First-principles data

Crystal & System & Theory & Remark & Result \\
\hline
clean Ru(0001) & reaction Hf(NMe2)4 → Hf(NMe2)3* + NMe2* (Hf(NMe2)4 = tetrakis(dimethylamido)hafnium) at a full inhibitor layer of diethyl disulfide (bound by Et2S2 → 2 C2H5S*; 2.5 per nm²), 1.57 nm² cell, gas at 10 Pa & transition-state theory on optB88-vdW//r²SCAN+rVV10 & not checked against measurements; the inhibitors move aside, over an unknown barrier; the product can fall back, so it assumes a further step that takes 1 s; with estimated vibrations & log10 of the net rate per site in s⁻¹ at 150 °C, ignoring competing reactions -30.5; log10 of the net rate per site in s⁻¹ at 250 °C, ignoring competing reactions -28.5; log10 of the net rate per site in s⁻¹ at 350 °C, ignoring competing reactions -27.1 \\
a-SiO$_2$ (4.1 OH/nm²) & reaction O-H* + HfCl4 → O-HfCl3* + HCl at a full inhibitor layer of (dimethylamino)dimethyl(3,3,3-trifluoropropyl)silane (bound by SiMe2(C2H4CF3)(NMe2) + H* → SiC5H10F3* + C2H7N; 2.1 per nm²), less one molecule per cell,, 1.45 nm² cell, gas at 10 Pa & transition-state theory on HSE06-D3(BJ)//r²SCAN+rVV10 & not checked against measurements; one patch of a glass that a learned potential made; the slab has a lower form; with estimated vibrations & Arrhenius activation energy at 250 °C, relative to the adsorbed state 0.61 eV; log10 of the first-order rate constant for reaction of the adsorbed species, in s⁻¹, at 250 °C 7.2; log10 of the rate constant of the reverse reaction in s⁻¹ at 250 °C 9.7; E$_A$ (Arrhenius) for volatile product desorption at 250 °C 0.31 eV; log10 k in s⁻¹ for the product desorption step at 250 °C 12.6; log10 of the reactive uptake coefficient at 250 °C -1.0 \\
clean Cu(111) & reaction HfCl4 → HfCl3* + Cl* at a full inhibitor layer of 1-hexene (bound by BuCHCH2 → C6H11* + ½ H2; 2.7 per nm²), 1.48 nm² cell & r²SCAN+rVV10 & the inhibitors move aside, over an unknown barrier & partial charge of the reacting Cu atom at the transition state from Bader analysis 0.05 e; partial charge of the reacting Hf atom at the transition state from Bader analysis 2.25 e; partial charge of the reacting Cl atom at the transition state from Bader analysis -0.62 e \\
bare amorphous Al2O3 & reaction SiMe3(NMe2) → SiC4H12N* + CH3* (SiMe3(NMe2) = (dimethylamino)trimethylsilane), 1.11 nm² cell, gas at 10 Pa & transition-state theory on r²SCAN+rVV10 & this method missed its lab check on sticking probabilities; one patch of a glass that a learned potential made & log10 of the forward prefactor in s⁻¹ at 250 °C, with the adsorbed state as the initial state 11.7; log10 of the first-order rate constant for reaction of the adsorbed species, in s⁻¹, at 250 °C 2.6; log10 of the rate constant of the reverse reaction in s⁻¹ at 250 °C -2.6; log10 of forward reaction events per site per second at 250 °C, disregarding the reverse reaction 2.6 \\
amorphous HfO2 with 6.7 OH per nm² & trimethylindium adsorbed on a full inhibitor layer of (dimethylamino)trimethylsilane (bound by SiMe3(NMe2) + H* → SiC3H9* + C2H7N; 2.5 per nm²), 1.19 nm² cell & transition-state theory on ωB97M-V//r²SCAN+rVV10 & not checked against measurements; one patch of a glass that a learned potential made; with estimated vibrations & lg(k$_{des}$/s⁻¹), molecular desorption, T = 150 °C 10.6; lg(k$_{des}$/s⁻¹), molecular desorption, T = 250 °C 12.6 \\
hydroxylated wurtzite ZnO(0001) (5.6 bridging OH/nm²) & reaction O-H* + Ru(EtCp)2 → O-Ru(EtCp)* + EtCpH (Ru(EtCp)2 = bis(ethylcyclopentadienyl)ruthenium) at a full inhibitor layer of aniline (bound by aniline + OH* → C6H6N* + H2O; 4.9 per nm²), less one molecule per cell,, 1.44 nm² cell & r²SCAN+rVV10 & not checked against measurements; from a constrained structure, not a true saddle; the polar slab has an unscreened field & energy of the transition state with respect to the separated reactants 5.11 eV; E$_{TS}$ − E$_{IS}$, with the adsorbed state as initial state (IS) 5.84 eV; ΔE$_{TS}$, inhibited minus uninhibited surface, each at its best site 4.36 eV \\
native oxide of molybdenum, modeled as amorphous MoO$_3$ with 4.1 OH per nm² & MoO2Cl2 adsorbed on a full inhibitor layer of pyridine (bound by pyridine → C5H4N* + H*; 2.0 per nm²), less one molecule per cell,, 1.46 nm² cell & transition-state theory on HSE06-D3(BJ)//r²SCAN+rVV10 & not checked against measurements; a better pose may have been missed; its electronic state is in doubt; one patch of a glass that a learned potential made; with estimated vibrations & activation energy for molecular desorption from the Arrhenius equation at 400 °C 1.10 eV; lg(k$_{des}$/s⁻¹), molecular desorption, T = 250 °C 7.5; lg(k$_{des}$/s⁻¹), molecular desorption, T = 400 °C 9.9; lg(k$_{des}$/s⁻¹), molecular desorption, T = 550 °C 11.4 \\
bare W(110) & reaction MoF6 → MoF5* + F* at a full inhibitor layer of butanethiol (bound by BuSH → C4H9S* + ½ H2; 6.1 per nm²), 1.48 nm² cell, gas at 10 Pa & transition-state theory on r²SCAN+rVV10 & not checked against measurements; each molecule is taken to wait as the bound ion; from a constrained structure, not a true saddle; other bonds change too; the inhibitors move aside, over an unknown barrier; the top may be a constrained point on the way into the layer; with estimated vibrations & log10 of the rate constant of the reverse reaction in s⁻¹ at 400 °C -3.7; log10 of the reactive uptake coefficient at 400 °C -5.9 \\
OH-terminated 4H-SiC(0001) (one OH per surface Si atom) & reaction O-H* + Hf(MeCp)2Me(OMe) → O-Hf(MeCp)2Me* + MeOH (Hf(MeCp)2Me(OMe) = methoxo(methyl)bis(methylcyclopentadienyl)hafnium), 0.98 nm² cell, gas at 10 Pa & transition-state theory on optB88-vdW//r²SCAN+rVV10 & r2SCAN+rVV10 missed its lab check on sticking probabilities; on the hexagonally stacked one of this polytype's two terraces; with estimated vibrations & log10 of the net rate per site in s⁻¹ at 150 °C, ignoring competing reactions -12.9; log10 of the net rate per site in s⁻¹ at 250 °C, ignoring competing reactions -11.3; log10 of the net rate per site in s⁻¹ at 350 °C, ignoring competing reactions -10.2; log10 of the net rate per site in s⁻¹ at 450 °C, ignoring competing reactions -9.4 \\
amorphous Si$_3$N$_4$ with 4.3×10¹⁴ cm⁻² NH$_2$ and 4.3×10¹⁴ cm⁻² NH & reaction [C6H5O]* + MoCl5 → Cl* + [C6H5O]MoCl4 at a full inhibitor layer of phenol (bound by phenol → C6H5O* + H*; 1.7 per nm²), less one molecule per cell,, 1.16 nm² cell, gas at 10 Pa & transition-state theory on HSE06-D3(BJ)//r²SCAN+rVV10 & not checked against measurements; from a constrained structure, not a true saddle; its edge-sharing tetrahedra may be unusually reactive; its electronic state is in doubt; one patch of a glass that a learned potential made; the slab has a lower form; with estimated vibrations & log10 of the first-order rate constant for reaction of the adsorbed species, in s⁻¹, at 400 °C -6.7 \\
wurtzite CoO(0001) with 5.7 bridging OH per nm² (a model of native cobalt oxide) & reaction MoO2Br2 → MoO2Br* + Br* (with one of the surface's O pulled off it and onto the Mo in the product's settled form), 1.40 nm² cell & HSE06-D3(BJ)//r²SCAN+rVV10 & r2SCAN+rVV10 missed its lab check on barriers; a lower path may exist; an unconfirmed saddle; includes a rearrangement of the surface & E$_{TS}$ − E$_{IS}$, with the adsorbed state as initial state (IS) 1.14 eV \\
Cu2O(100) with 5.6 bridging OH per nm² (a model of copper's native oxide), carrying the product of O-H* + Mo(NMe2)4 → O-Mo(NMe2)3* + HNMe2 & reaction Mo(NMe2)3* + H2 → MoH(NMe2)2* + HNMe2, 1.43 nm² cell, gas at 10 Pa & transition-state theory on rev-vdW-DF2//r²SCAN+rVV10 & not checked against measurements; a structure isn't fully relaxed & E$_A$ (Arrhenius) for volatile product desorption at 250 °C 0.69 eV; log10 k in s⁻¹ for the product desorption step at 250 °C 11.2 \\
Si$_{0.5}$Ge$_{0.5}$(100)(2×1) at 1 ML Cl coverage (one Cl on each dimer atom) & (tert-butyl)phosphine adsorbed, 1.22 nm² cell, gas at 10 Pa & transition-state theory on ωB97M-V//r²SCAN+rVV10 & not checked against measurements; a lower, reacted state exists; one random arrangement of the alloy & log₁₀ of the equilibrium fractional surface coverage of the undissociated molecule at 250 °C, reactions excluded -11.3 \\
pristine (100) surface of TiN & reaction InMe3 → InMe2* + Me* (InMe3 = trimethylindium) at a full inhibitor layer of aniline (bound by aniline → C6H6N* + ½ H2; 4.5 per nm²), less one molecule per cell,, 1.78 nm² cell & r²SCAN+rVV10 & not checked against measurements; its electronic state is in doubt & energy of the transition state with respect to the separated reactants -0.09 eV; E$_{TS}$ − E$_{IS}$, with the adsorbed state as initial state (IS) 0.92 eV; ΔE$_{TS}$, inhibited minus uninhibited surface, each at its best site 0.75 eV \\
pristine (110) surface of NiAl & reaction MoF6 → MoF5* + F*, 0.92 nm² cell & rev-vdW-DF2//r²SCAN+rVV10 & r2SCAN+rVV10 missed its lab check on barriers; a higher saddle may lie on the way; a lower path may exist; other bonds change too; the adsorbed molecule has a nearly broken bond & E$_{TS}$ − E$_{IS}$, with the adsorbed state as initial state (IS) 0.04 eV \\
bare cubic TaN(100), distorted & reaction Ru(acac)3 → Ru(acac)2* + acac* (Ru(acac)3 = tris(acetylacetonato)ruthenium), 1.54 nm² cell & RPBE//r²SCAN+rVV10 & not checked against measurements; a structure isn't fully relaxed; its electronic state is in doubt; the ideal slab's distortion is peculiar to this cell & reaction energy with the products still adsorbed and the surface annealed, referenced to the separated reactants -4.22 eV \\
clean Mo(110) & MoO2Cl2 adsorbed on a full inhibitor layer of iodoethane (bound by EtI → C2H5* + I*; 2.6 per nm²), 1.54 nm² cell, gas at 10 Pa & transition-state theory on rev-vdW-DF2//r²SCAN+rVV10 & not checked against measurements; the inhibitors move aside, over an unknown barrier; with estimated vibrations & log₁₀ of the equilibrium fractional surface coverage of the undissociated molecule at 400 °C, reactions excluded 0.0 \\
OH-terminated disordered RuO$_2$ layer on Ru(0001) at 3.8 OH/nm², modelling native ruthenium oxide & reaction Hf(MeCp)2Me2 → Hf(MeCp)2Me* + Me* (Hf(MeCp)2Me2 = dimethylbis(methylcyclopentadienyl)hafnium), 1.57 nm² cell & r²SCAN+rVV10 & not checked against measurements; one patch of a glass that a learned potential made & adsorbed-product state energy with respect to the isolated reactants -2.73 eV \\
hydroxylated monoclinic ZrO2(-111), with 4.5 bridging OH per nm², carrying the product of O-H* + Mo(NMe2)4 → O-Mo(NMe2)3* + HNMe2 & reaction Mo(NMe2)3* + H2 → MoH(NMe2)2* + HNMe2 (with further changes of bonds), 1.33 nm² cell & optB88-vdW//r²SCAN+rVV10 & not checked against measurements; a structure isn't fully relaxed; the precursor's own reaction is doubtful & adsorbed-product state energy with respect to the isolated reactants 0.25 eV \\
clean Ta(110) & Mo(CO)6 adsorbed, 1.23 nm² cell & RPBE//r²SCAN+rVV10 & not checked against measurements; a bond of the adsorbed molecule is much longer than in the gas & energy change on adsorption of the intact molecule (negative if bound) -4.74 eV \\
bare Pt(111) & reaction Ru(EtCp)(dmpd) → C14H19Ru* + H* (by C-H scission; Ru(EtCp)(dmpd) = (2,4-dimethylpentadienyl)(ethylcyclopentadienyl)ruthenium), 1.07 nm² cell, gas at 10 Pa & transition-state theory on rev-vdW-DF2//r²SCAN+rVV10 & this method missed its lab check on sticking probabilities; a higher saddle may lie on the way; crowded by its periodic images; its electronic state is in doubt & log10 of the rate constant of the reverse reaction in s⁻¹ at 250 °C 6.1; log10 of the reactive uptake coefficient at 250 °C 0.0 \\